crystal	case	theory	remark	result
amorphous ZrO2/amorphous Al2O3 heterostructure	O atom (bonded to 3 Al at 1.73 to 1.83 Å; 4.3 Å from the defect's centre; 3.1 Å into the amorphous Al2O3 from the interface) at an O vacancy (charge 0; 0.5 Å into the amorphous Al2O3 from the interface) in a stack	r²SCAN ΔSCF on HSE06 geometries	atoms' shifts narrowly missed their lab check; one small model of the interface	core-level O 1s binding-energy shift (relative to the same atom without the defect) 0.01 eV
hydroxylated α-cristobalite SiO2(101) (single silanols, 4.9 OH/nm²)	O atom (in C8H24N4O3Ta; bonded to H and O) of the adsorbed product of the step O-Ta(NMe2)4* + O3 → O-Ta(NMe2)3(NMeCH2-OOOH)* (earlier: Ta(NMe2)5 binds at O-H and loses NMe2 as HNMe2), adsorbed at an areal density of 0.61/nm²	PBEsol ΔSCF on r²SCAN+rVV10 geometries	not checked against measurements; the product may have lower forms; less sure, as electrons probably drifted into a level that the hole pulls down	core-level O 1s binding-energy shift (relative to O bonded to O in gaseous O3) -2.46 eV
HfO2/SiO2/strained-Si0.75Ge0.25(001) stack (Si in-plane lattice parameter)	O atom (bonded to 2 Si at 1.65 to 1.66 Å with an angle of 142°; 2.1 Å from the defect's centre; 0.1 Å into the Si0.75Ge0.25 from the Si0.75Ge0.25/SiO2 interface at the channel's upper face) at a Si dangling bond (backed by one Ge, one O and one Si) with added F (charge 0; 0.2 Å into the Si0.75Ge0.25 from the Si0.75Ge0.25/SiO2 interface at the channel's upper face) in a stack	r²SCAN ΔSCF on HSE06 geometries	atoms' shifts narrowly missed their lab check; one small model of the interface; the alloy is an ordered stand-in	core-level O 1s binding-energy shift (relative to the same atom without the defect) 0.17 eV
amorphous Ga-Zn-O with Ga:Zn = 1:5	O atom (neighbours Zn at 1.92 Å (which has 4 O), Ga at 1.96 Å (5 O), Zn at 2.05 Å (4 O), Zn at 2.11 Å (4 O)), non-defective cell, melt-quench realization 6	HSE06 ΔSCF on r²SCAN geometries	not checked against measurements; a learned potential made the glass	core-level O 1s binding-energy shift (relative to its element's mean in the defect-free film) 0.07 eV
amorphous indium gallium zinc oxide with an atomic ratio of In:Ga:Zn = 3:2:1	O atom (neighbours Ga at 1.83 Å (which has 5 O), In at 2.07 Å (5 O), In at 2.13 Å (6 O)), non-defective cell, melt-quench realization 7	r²SCAN ΔSCF	not checked against measurements; a learned potential made the glass	core-level O 1s binding-energy shift (relative to its element's mean in the defect-free film) 0.15 eV
amorphous indium gallium zinc oxide with an atomic ratio of In:Ga:Zn = 3:1:1	O atom (of a hydroxyl; neighbours In at 2.18 Å (which has 6 O), In at 2.23 Å (5 O), In at 2.32 Å (5 O); H at 0.998 Å; 1.0 Å from the defect) at interstitial H (charge +1; as a hydroxyl; nearest metals In at 2.6 Å, Ga at 2.7 Å, In at 2.7 Å, In at 2.9 Å and In at 3.0 Å)	r²SCAN ΔSCF	a learned potential made the glass; without the cell's charged background, about 0.2 eV higher per unit of positive charge	core-level O 1s binding-energy shift (relative to its element's mean in the defect-free film) 1.70 eV
amorphous In-Ga-O with In:Ga = 1:2	O atom (neighbours Ga at 1.84 Å (which has 4 O), Ga at 1.86 Å (4 O), Ga at 1.99 Å (4 O); H at 2.28 Å; 2.28 Å from the defect) at an O vacancy holding one H (charge +1; as H on metal; the missing O was bonded to 3 Ga; nearest metals Ga at 1.7 Å, Ga at 1.9 Å, Ga at 2.2 Å, In at 3.2 Å and Ga at 3.7 Å)	HSE06 ΔSCF on r²SCAN geometries	not checked against measurements; a learned potential made the glass; includes a lasting rearrangement of the glass; without the cell's charged background, about 0.2 eV higher per unit of positive charge	core-level O 1s binding-energy shift (relative to its element's mean in the defect-free film) 0.57 eV
amorphous HfO2 on amorphous InGaZnO4	O atom (bonded to 1 H at 0.97 Å, 2 Zn at 1.96 to 2.05 Å and 1 Ga at 2.09 Å; bonded to the added H; 1.1 Å into the amorphous InGaZnO4 from the interface) at interstitial H (charge +1; 1.0 Å into the amorphous InGaZnO4 from the interface) in a stack	HSE06 ΔSCF	atoms' shifts narrowly missed their lab check; one small model of the interface	core-level O 1s binding-energy shift (relative to the same atom without the defect) 2.65 eV
o-Hf0.5Zr0.5O2(100)/a-SiO2 heterostructure	O atom (bonded to 2 Hf at 2.06 to 2.15 Å and 1 Zr at 2.11 Å; 2.8 Å from the defect's centre; 2.0 Å into the orthorhombic Hf0.5Zr0.5O2 from the interface) at an O vacancy with added 2 F (charge +1; spin moment 1 μB; at the interface) in a stack	HSE06 ΔSCF	atoms' shifts narrowly missed their lab check; one small model of the interface; the alloy is an ordered stand-in; the mean of any spin-split line	core-level O 1s binding-energy shift (relative to the same atom without the defect) 0.22 eV
a-HfO2/ML-MoS2	O atom (bonded to 3 Hf at 2.03 to 2.19 Å; 4.4 Å from the defect's centre; 6.6 Å into the amorphous HfO2 from the interface) at an O vacancy (charge +2; 5.1 Å into the amorphous HfO2 from the interface) in a stack	PBEsol ΔSCF on HSE06+D3(BJ) geometries	atoms' shifts narrowly missed their lab check; one small model of the interface; includes a wider rearrangement of the stack	core-level O 1s binding-energy shift (relative to the mean line inside the amorphous HfO2 without the defect) 0.34 eV; initial-state part of the O 1s shift (relative to the mean line inside the amorphous HfO2 without the defect) 0.36 eV; final-state (screening) part of the O 1s shift (relative to the mean line inside the amorphous HfO2 without the defect) -0.02 eV
cubic yttria	V_Y-Hf_Y, charge -2, on the Y site with 6 O at 2.28 Å and the Y site with 6 O at 2.25 to 2.33 Å, atom: O with 1 Hf at 2.07 Å, 2 Y at 2.18 to 2.19 Å and 1 O at 2.69 Å, 2.1 Å from the defect	HSE06 ΔSCF on r²SCAN geometries	such values missed their lab check	core-level O 1s binding-energy shift (relative to the perfect crystal) -0.79 eV
SiO2 on the polar faces of 4H-SiC	O atom (bonded to 2 Si at 1.61 to 1.75 Å with an angle of 127°; 2.6 Å from the defect's centre; 0.8 Å into the amorphous SiO2 from the interface at the Si face (0001) of 4H-SiC) at a C vacancy (charge -2; 1.3 Å into the 4H-SiC from the interface at the Si face (0001) of 4H-SiC) in a stack	r²SCAN ΔSCF on HSE06 geometries	atoms' shifts narrowly missed their lab check; one small model of the interface	core-level O 1s binding-energy shift (relative to the same atom without the defect) -2.10 eV